DFT results

* Mo (space group Im-3m), F-O pair (F off-centre on a vacant Mo site and interstitial O), 108-site supercell, 2.58 Å apart, sharing no host neighbours, F beside 4 Mo, O beside 5 Mo: r²SCAN change in the relaxation volume on pairing -0.2 Å³, largest displacement of a host atom 0.40 Å, Bader charge of F -0.78 e, shortest F-Mo distance 2.23 Å, displacement of F off the lattice site 1.04 Å, Bader charge of O -1.22 e